First-principles data

1. bare Ru(0001), (cyclopentadienyl)tris(dimethylamido)hafnium adsorbed on a full inhibitor layer of ethanethiol (bound by EtSH → C2H5S* + ½ H2; 6.3 per nm²), 1.57 nm² cell: transition-state theory on r2SCAN+rVV10 (remark: not checked against measurements; with estimated vibrations) log10 of the molecular desorption rate constant in s⁻¹ at 150 °C 11.8
2. non-crystalline Al₂O₃ with 7.2 surface OH groups per square nanometer, tricarbonyl(trimethylenemethane)ruthenium adsorbed on a full inhibitor layer of acetic acid (bound by AcOH + OH* → C2H3O2* + H2O; 5.4 per nm²), less one molecule per cell,, 1.11 nm² supercell: transition-state theory on HSE06-D3(BJ)//r2SCAN+rVV10 (remark: not checked against measurements; one patch of a glass that a learned potential made; the reference layer relaxed to a lower form; the slab has a lower form; with estimated vibrations) log10 of the molecular desorption rate constant in s⁻¹ at 150 °C 11.6, log10 of the molecular desorption rate constant in s⁻¹ at 250 °C 12.8
3. non-crystalline SiO₂ with 4.1 surface OH groups per square nanometer, tricarbonyl(1,3-cyclohexadiene)ruthenium adsorbed on a full inhibitor layer of acetic acid (bound by AcOH + OH* → C2H3O2* + H2O; 3.4 per nm²), less one molecule per cell,, 1.45 nm² supercell: transition-state theory on rev-vdW-DF2//r2SCAN+rVV10 (remark: not checked against measurements; one patch of a glass that a learned potential made; the slab has a lower form; with estimated vibrations) log10 of the molecular desorption rate constant in s⁻¹ at 150 °C 12.6
4. bare TiN(100), tricarbonyl(trimethylenemethane)ruthenium adsorbed on a full inhibitor layer of butanal (bound by butanal → C4H7O* + ½ H2; 5.6 per nm²), 1.78 nm² cell: transition-state theory on optB88-vdW//r2SCAN+rVV10 (remark: not checked against measurements; its electronic state is in doubt; with estimated vibrations) log10 of the molecular desorption rate constant in s⁻¹ at 150 °C 11.1, log10 of the molecular desorption rate constant in s⁻¹ at 250 °C 12.4
5. clean W(110) surface, methoxo(methyl)bis(methylcyclopentadienyl)hafnium adsorbed on a full inhibitor layer of butylphosphonic acid (bound by BuPO3H2 → PC4H10O3* + ½ H2; 5.4 per nm²), 1.48 nm² supercell: transition-state theory on r2SCAN+rVV10 (remark: not checked against measurements; with estimated vibrations) log10 of the molecular desorption rate constant in s⁻¹ at 150 °C 12.6
6. Si(100)-(2×1):H with one H per dimer atom, aniline adsorbed, 1.18 nm² supercell: transition-state theory on optB88-vdW//r2SCAN+rVV10 (remark: not checked against measurements) log10 of the molecular desorption rate constant in s⁻¹ at 150 °C 11.4, log10 of the molecular desorption rate constant in s⁻¹ at 250 °C 12.4, log10 of the molecular desorption rate constant in s⁻¹ at 350 °C 12.9
7. clean Ir(111) surface, full inhibitor layer of aniline (bound by aniline → aniline*), 1.59 nm² supercell, coverage of 1.3 molecules/nm²: transition-state theory on rev-vdW-DF2//r2SCAN+rVV10 (remark: r2SCAN+rVV10 missed its lab check on layers' densities and losses; one more molecule would fit) log10 of the molecular desorption rate constant in s⁻¹ at 150 °C -2.6, log10 of the molecular desorption rate constant in s⁻¹ at 250 °C 1.9, log10 of the molecular desorption rate constant in s⁻¹ at 350 °C 4.9, log10 of the molecular desorption rate constant in s⁻¹ at 450 °C 7.0
8. AlN(0001) with 3/4 ML NH₂ and 1/4 ML NH₃ on the top-layer Al atoms, MoO2Cl2 adsorbed, 1.00 nm² supercell: transition-state theory on ωB97M-V//r2SCAN+rVV10 (remark: not checked against measurements; includes a surface proton's move; the polar slab has an unscreened field) log10 of the molecular desorption rate constant in s⁻¹ at 150 °C 12.3
9. a-Si₃N₄ with 4.3 NH₂/nm² and 4.3 NH/nm², tricarbonyl(trimethylenemethane)ruthenium adsorbed on a full inhibitor layer of butyltrihydroxysilane (bound by Si(nBu)(OH)3 + NH2* → SiC4H11O3* + NH3; 3.4 per nm²), 1.16 nm² supercell: transition-state theory on HSE06-D3(BJ)//r2SCAN+rVV10 (remark: not checked against measurements; one patch of a glass that a learned potential made; the slab has a lower form; with estimated vibrations) log10 of the molecular desorption rate constant in s⁻¹ at 150 °C 12.5
10. hydrogen-passivated Si₀.₅Ge₀.₅(100)-(2×1) surface with a single H on every dimer atom, tricarbonyl(trimethylenemethane)ruthenium adsorbed, 1.22 nm² supercell: transition-state theory on ωB97M-V//r2SCAN+rVV10 (remark: not checked against measurements; one random arrangement of the alloy) log10 of the molecular desorption rate constant in s⁻¹ at 150 °C 11.9, log10 of the molecular desorption rate constant in s⁻¹ at 250 °C 12.9
11. amorphous WO₃ with 4.1 OH/nm² (model of the native oxide on W), MoO2Cl2 adsorbed on a full inhibitor layer of (dimethylamino)trimethylsilane (bound by SiMe3(NMe2) + H* → SiC3H9* + C2H7N; 2.7 per nm²), less one molecule per cell,, 1.46 nm² supercell: transition-state theory on rev-vdW-DF2//r2SCAN+rVV10 (remark: not checked against measurements; one patch of a glass that a learned potential made; with estimated vibrations) log10 of the molecular desorption rate constant in s⁻¹ at 250 °C 12.4
12. Cu₂O(100) with a bridging OH density of 5.6 nm⁻², as a model of the native oxide on Cu, tricarbonyl(trimethylenemethane)ruthenium adsorbed on a full inhibitor layer of aniline (bound by aniline + OH* → C6H6N* + H2O; 4.2 per nm²), 1.43 nm² supercell: transition-state theory on r2SCAN+rVV10 (remark: not checked against measurements; with estimated vibrations) log10 of the molecular desorption rate constant in s⁻¹ at 150 °C 12.7
13. hydroxylated monoclinic ZrO₂(1̄11) facet bearing 4.5 bridging OH groups per square nanometer, bis(ethylcyclopentadienyl)ruthenium adsorbed on a full inhibitor layer of trimethoxy(propyl)silane (bound by Si(nPr)(OMe)3 + H* → SiC5H13O2* + CH4O; 2.3 per nm²), 1.33 nm² supercell: transition-state theory on rev-vdW-DF2//r2SCAN+rVV10 (remark: not checked against measurements; with estimated vibrations) log10 of the molecular desorption rate constant in s⁻¹ at 150 °C 12.8
14. bare Cu(111), tricarbonyl(2,3-dimethylbutadiene)ruthenium adsorbed on a full inhibitor layer of butanethiol (bound by BuSH → C4H9S* + ½ H2; 6.1 per nm²), less one molecule per cell,, 1.48 nm² cell: transition-state theory on r2SCAN+rVV10 (remark: not checked against measurements; with estimated vibrations) log10 of the molecular desorption rate constant in s⁻¹ at 150 °C 12.5
15. non-crystalline HfO₂ with 6.7 surface OH groups per square nanometer, tricarbonyl(trimethylenemethane)ruthenium adsorbed on a full inhibitor layer of aniline (bound by aniline + OH* → C6H6N* + H2O; 4.2 per nm²), 1.19 nm² supercell: transition-state theory on optB88-vdW//r2SCAN+rVV10 (remark: not checked against measurements; one patch of a glass that a learned potential made; with estimated vibrations) log10 of the molecular desorption rate constant in s⁻¹ at 150 °C 11.4, log10 of the molecular desorption rate constant in s⁻¹ at 250 °C 12.6
16. clean Mo(110) surface, MoO2Cl2 adsorbed on a full inhibitor layer of methanesulfonic acid (bound by MeSO3H → CH3SO3* + ½ H2; 5.9 per nm²), 1.54 nm² supercell: transition-state theory on rev-vdW-DF2//r2SCAN+rVV10 (remark: not checked against measurements; with estimated vibrations) log10 of the molecular desorption rate constant in s⁻¹ at 250 °C 11.7